First-principles data

We ran r2SCAN+rVV10 on single-layer MoTe2 in contact with Co(0001) and found that its rigid work of separation is 1.21 J m⁻², its sheet-to-surface distance is 2.50 Å, its contact work function is 5.15 eV and its vacuum level change (sheet-covered minus bare surface) is -0.883 eV. We ran r2SCAN+rVV10 on single-layer MoSe2 in contact with Ni(100) and found that its rigid work of separation is 1.43 J m⁻², its sheet-to-surface distance is 2.18 Å, its contact work function is 5.07 eV and its vacuum level change (sheet-covered minus bare surface) is -0.508 eV. When single-layer ZrSe3 in contact with Pt(100) is calculated with r2SCAN+rVV10 (remark: the sheet didn't stay whole), the rigid work of separation is 2.09 J m⁻², the sheet-to-surface distance is 2.26 Å, the contact work function is 5.81 eV and the vacuum level change (sheet-covered minus bare surface) is -0.902 eV. We ran r2SCAN+rVV10 on single-layer SnSe2 in contact with Nb2CS2 and found that its rigid work of separation is 0.266 J m⁻², its sheet-to-surface distance is 3.33 Å, its contact work function is 5.80 eV and its vacuum level change (sheet-covered minus bare surface) is -0.123 eV. When single-layer PdS2 in contact with NbSe2 is calculated with r2SCAN+rVV10, the rigid work of separation is 0.292 J m⁻², the sheet-to-surface distance is 3.14 Å, the contact work function is 5.78 eV and the vacuum level change (sheet-covered minus bare surface) is -0.272 eV. We ran r2SCAN+rVV10 on single-layer SnS2 in contact with Cu(110) (remark: the sheet didn't stay whole) and found that its rigid work of separation is 3.42 J m⁻², its contact work function is 4.48 eV and its vacuum level change (sheet-covered minus bare surface) is 1.13 eV. We ran r2SCAN+rVV10 on single-layer ZrSe3 in contact with NbSe2 and found that its rigid work of separation is 0.289 J m⁻², its sheet-to-surface distance is 3.44 Å, its contact work function is 5.75 eV and its vacuum level change (sheet-covered minus bare surface) is -0.226 eV. We ran r2SCAN+rVV10 on monolayer MoS2 on Pb(110) and found that its rigid work of separation is 0.448 J m⁻², its sheet-to-surface distance is 2.96 Å, its contact work function is 3.75 eV and its vacuum level change (sheet-covered minus bare surface) is 0.776 eV. We ran r2SCAN+rVV10 on single-layer α-In2Se3 (octahedral In down) in contact with Pd(110) and found that its rigid work of separation is 1.86 J m⁻², its sheet-to-surface distance is 1.85 Å, its contact work function is 4.80 eV and its vacuum level change (sheet-covered minus bare surface) is -0.691 eV. We ran r2SCAN+rVV10 on single-layer phosphorene in contact with In(101) and found that its rigid work of separation is 0.514 J m⁻², its sheet-to-surface distance is 3.11 Å, its contact work function is 3.96 eV and its vacuum level change (sheet-covered minus bare surface) is 0.475 eV. We ran r2SCAN+rVV10 on single-layer WS2 in contact with Mo(110) and found that its rigid work of separation is 1.61 J m⁻², its sheet-to-surface distance is 2.38 Å, its contact work function is 4.70 eV and its vacuum level change (sheet-covered minus bare surface) is -0.172 eV. When single-layer WS2 in contact with Mg(0001) is calculated with r2SCAN+rVV10, the rigid work of separation is 0.497 J m⁻², the sheet-to-surface distance is 2.74 Å, the contact work function is 3.96 eV and the vacuum level change (sheet-covered minus bare surface) is 0.390 eV.